[r2SCAN+rVV10] α-cristobalite SiO2(101) at a hydroxyl coverage of 4.9 nm⁻² (one OH per silanol Si), reaction O-AlMeCl* + NH3 → O-AlMe(NH2)* + HCl (co-reactant's ligand exchange; following O-H* + AlMe2Cl → O-AlMeCl* + CH4; the grafted Al is bonded to one O and one OH of the surface), 1.63 nm² supercell (remark: includes a rearrangement of the surface): zero-point correction to the adsorption energy of the unreacted molecule = 0.12 eV